Computed values

Task: estimate the binary-encounter-Bethe (BEB) theory on Hartree-Fock orbitals with an ωB97M-V threshold result for gaseous BH2(NEtMe) (name: (ethylmethylamino)borane) (remark: not checked against measurements).
Answer: maximum total electron-impact ionization cross section 12.5 Å² and energy of the electron-impact ionisation cross-section maximum 76 eV

Q: What does binary-encounter-Bethe (BEB) theory on Hartree-Fock orbitals with an ωB97M-V threshold give for gaseous FeF2(CO)2 (name: dicarbonyldifluoroiron) (remark: not checked against measurements; Hartree-Fock's electronic state may differ from DFT's)?
A: The maximum total electron-impact ionization cross section is 9.52 Å² and the energy of the electron-impact ionisation cross-section maximum is 116 eV.